compound & symmetry & case & functional & remark & result & lab value \\
\hline
InN2Y & P4/mmm & (001) biaxial strain, ε = -2% & PBE & - & N(E_F) 0.019 states/eV per atom; strain energy 11.52 meV atom⁻¹; mean biaxial stress (tension positive) -6.732 GPa & - \\
ordered Mo0.5W0.5Sb & P-3m1 & - & PBE & - & N(E_F) 0.464 states/eV per atom & - \\
Al2Si2Y & P-3m1 & - & optB88-vdW & - & N(E_F) 0.322 states/eV per atom & - \\
AgPd & P-6m2 & - & r2SCAN & - & N(E_F) 0.471 states/eV per atom; average electron speed at the Fermi level 6.519 10⁵ m/s & - \\
CdGeSe2 & I4/mcm & on the lattice of CdGeS2 & rev-vdW-DF2 & - & N(E_F) 0.357 states/eV per atom & - \\
TaW & Cmmm & - & PBEsol & - & N(E_F) 0.767 states/eV per atom; average electron speed at the Fermi level 6.295 10⁵ m/s & - \\
InLi2Pd & F-43m & uniaxial strain ε = +1% along [111] & PBEsol & - & N(E_F) 0.385 states/eV per atom; average electron speed at the Fermi level 8.648 10⁵ m/s & - \\
CdCu3O4 & Pm & - & PW91+U & - & N(E_F) 0.517 states/eV per atom & - \\
Heusler CuNi2Sn & - & - & PBE & - & N(E_F) 0.569 states/eV per atom; average electron speed at the Fermi level 6.066 10⁵ m/s; elastic tensor component C11 147.0 GPa; elastic tensor component C12 149.9 GPa; elastic tensor component C44 86.01 GPa & - \\
C2ErV & R-3m & - & PBEsol & - & N(E_F) 1.758 states/eV per atom; average electron speed at the Fermi level 1.009 10⁵ m/s; spin polarisation in the vicinity of the Fermi level -85.91 %; highest spin magnetic moment among all atomic sites 2.707 μB & - \\
alpha-ditantalum carbide & - & (0001) biaxial strain, ε = -2.4% & LDA & - & N(E_F) 0.233 states/eV per atom; strain energy 31.39 meV atom⁻¹; mean biaxial stress (tension positive) -16.16 GPa & - \\
Ge2SbSe5V & P3m1 & - & LDA & - & N(E_F) 0.326 states/eV per atom; spin polarisation in the vicinity of the Fermi level 99.98 %; highest spin magnetic moment among all atomic sites 2.120 μB & - \\
austenite (elemental iron) & - & - & PBE & not the ground state & N(E_F) 1.402 states/eV per atom; average electron speed at the Fermi level 3.889 10⁵ m/s; spin polarisation in the vicinity of the Fermi level 12.92 %; Hill shear modulus 146.8 GPa; aggregate Young's modulus Y (VRH) 358.1 GPa; elastic tensor component C11 343.6 GPa & Young's modulus 120 GPa (austenite (fcc), 1185 K, dynamic technique), C11 154 GPa (γ (fcc), single crystal, 1428 K, adiabatic, approximate); Fe (α bcc, Im-3m): shear modulus 82 GPa \\
O6SrZr3 & P4/mmm & - & PBE & - & N(E_F) 0.567 states/eV per atom & - \\
Ca2NbSe6Ti & P-3m1 & - & PW91 & - & N(E_F) 0.177 states/eV per atom & - \\
Co2ZrSi2 & I4/mmm & +3% biaxial strain in the (001) plane & PBEsol & - & N(E_F) 0.726 states/eV per atom; strain energy 23.99 meV atom⁻¹; mean biaxial stress (tension positive) 8.823 GPa & - \\
Ti3Zn & Pm-3m & - & PBEsol & - & N(E_F) 0.957 states/eV per atom; average electron speed at the Fermi level 1.992 10⁵ m/s & - \\
fluorite-type CoSi2 & Fm-3m & - & r2SCAN & - & N(E_F) 0.321 states/eV per atom; average electron speed at the Fermi level 7.970 10⁵ m/s & - \\
CNTaW & Cm & uniaxial strain ε = +4.5% along [010] & LDA & - & N(E_F) 0.099 states/eV per atom & - \\
RhAl (rhodium aluminide) & P-6m2 & with the lattice vectors of RhCo & PBE & - & N(E_F) 0.610 states/eV per atom; average electron speed at the Fermi level 5.835 10⁵ m/s & - \\
WC-type NbN & P-6m2 & - & PBE & - & N(E_F) 0.112 states/eV per atom & - \\
NbO6Pb2Sn & P4/mmm & external pressure of 12 GPa & PBEsol & - & N(E_F) 0.592 states/eV per atom & - \\
InBi & Pmmn & - & PBEsol & - & N(E_F) 0.464 states/eV per atom & - \\
O6TiV3 & R3 & - & r2SCAN & - & N(E_F) 0.664 states/eV per atom; spin polarisation in the vicinity of the Fermi level 3.58 %; highest spin magnetic moment among all atomic sites 1.542 μB & - \\
CrN4Nb3 & Imm2 & - & optB86b-vdW & - & N(E_F) 0.377 states/eV per atom & - \\
MnSe (manganese(II) selenide) & P6_3/mmc & - & MS2 & not the ground state & N(E_F) 0.561 states/eV per atom; average electron speed at the Fermi level 3.415 10⁵ m/s; spin polarisation in the vicinity of the Fermi level 24.44 %; highest spin magnetic moment among all atomic sites 4.293 μB & - \\
rutile WO2 & P42/mnm & - & PBE & - & N(E_F) 0.241 states/eV per atom & - \\
W (wolfram) & Fm-3m & - & TPSS & - & N(E_F) 1.404 states/eV per atom & - \\
C2NbSi & P-4m2 & - & PBE & - & N(E_F) 0.661 states/eV per atom; average electron speed at the Fermi level 3.431 10⁵ m/s & - \\
AlB2-type MgB2 & P6/mmm & +4.5% uniaxial strain along [1-100], other dimensions held & PBE & - & N(E_F) 0.238 states/eV per atom; average electron speed at the Fermi level 8.430 10⁵ m/s; strain energy 23.74 meV atom⁻¹; σ (uniaxial, tension positive) 17.25 GPa & - \\
Bi2HfSb4Sr & P4/mmm & (001) biaxial strain, ε = +2% & r2SCAN & doubtful & N(E_F) 0.528 states/eV per atom & - \\
ordered Ge0.25Sn0.375Si0.375 & R3m & external pressure of 0.5 GPa & PBEsol & - & N(E_F) 0.037 states/eV per atom & - \\